orthorhombic Ca2Au5Al3 [Cmc21, no. 36]
functional: r²SCAN
calculated fundamental gap including spin–orbit effects: 0.00 eV

orthorhombic BaAcMnS4 [Cmcm, no. 63]
functional: r²SCAN
calculated fundamental gap including spin–orbit effects: 0.00 eV

tetragonal HfTaMnFe [P4mm, no. 99]
functional: r²SCAN
calculated fundamental gap including spin–orbit effects: 0.00 eV

hexagonal CaLaRh4Sn2 [P-6m2, no. 187]
functional: r²SCAN
calculated fundamental gap including spin–orbit effects: 0.00 eV

tetragonal Ti2MnCoPt2Al2 [P-4m2, no. 115]
functional: r²SCAN
calculated fundamental gap including spin–orbit effects: 0.00 eV

Rb2ZnSb2 [C2/m]
functional: HSE
calculated fundamental gap including spin–orbit effects: 0.00 eV

tetragonal W2Si [I4/mcm, no. 140]
functional: r²SCAN
calculated fundamental gap including spin–orbit effects: 0.00 eV

hexagonal La3Ir2CuIn3 [P-62m, no. 189]
functional: r²SCAN
calculated fundamental gap including spin–orbit effects: 0.00 eV

Hf3Zr3TaN8 [R-3m]
functional: r²SCAN
calculated fundamental gap including spin–orbit effects: 0.00 eV

NbAu8 [I4/mmm]
functional: r²SCAN
calculated fundamental gap including spin–orbit effects: 0.00 eV

monoclinic La3Ir2Si4 [C2/m, no. 12]
functional: r²SCAN
calculated fundamental gap including spin–orbit effects: 0.00 eV

tetragonal HfNb4Ir5 [P4/mmm, no. 123]
functional: r²SCAN
calculated fundamental gap including spin–orbit effects: 0.00 eV

tetragonal Fe2AuAl3 [P4/mmm, no. 123]
functional: r²SCAN
calculated fundamental gap including spin–orbit effects: 0.00 eV

orthorhombic Ni4PtCu [Cmmm, no. 65]
functional: r²SCAN
calculated fundamental gap including spin–orbit effects: 0.00 eV

monoclinic Au2InSb [Pm, no. 6]
functional: HSE
calculated fundamental gap including spin–orbit effects: 0.00 eV

In2Ga2Sn [P4/mbm]
functional: r²SCAN
calculated fundamental gap including spin–orbit effects: 0.00 eV

cubic Pr3Rh4Sn13 [Pm-3n, no. 223]
functional: r²SCAN
remark: 4f levels left out
calculated fundamental gap including spin–orbit effects: 0.00 eV

rhombohedral Au8Al3 [R-3c, no. 167]
functional: r²SCAN
calculated fundamental gap including spin–orbit effects: 0.00 eV

hexagonal Ti2IrPdGa2 [P-6m2, no. 187]
functional: r²SCAN
calculated fundamental gap including spin–orbit effects: 0.00 eV

tetragonal NiPt9Sn2 [P4/mmm, no. 123]
functional: r²SCAN
calculated fundamental gap including spin–orbit effects: 0.00 eV

CaZrBi2 [R-3m]
functional: HSE
calculated fundamental gap including spin–orbit effects: 0.00 eV

YBi15O24 [Pm]
functional: HSE
calculated fundamental gap including spin–orbit effects: 2.44 eV

tetragonal Ac3V2N6 [I4/mmm, no. 139]
functional: r²SCAN
calculated fundamental gap including spin–orbit effects: 0.00 eV

tetragonal BaIn2Bi [P4/mmm, no. 123]
functional: r²SCAN+rVV10
calculated fundamental gap including spin–orbit effects: 0.00 eV